According to transition-state theory on rev-vdW-DF2//r2SCAN+rVV10, the reaction B-O-H* + ZrCl4 → B-O-ZrCl3* + HCl (next cycle's ligand exchange; following O-H* + BCl3 → O-BCl2* + HCl and then O-BCl2* + H2O → O-BCl(OH)* + HCl and then O-BCl(OH)* + H2O → O-B(OH)2* + HCl; the grafted B is bonded to one O of the surface) on α-cristobalite SiO2(101) with 4.9 single silanols per nm² (1.63 nm² cell) (remark: r2SCAN+rVV10 missed its lab check on barriers; the products lie above the transition state) has a log10 of the rate constant (s⁻¹) for reaction from the adsorbed state at 400 °C of 8.8.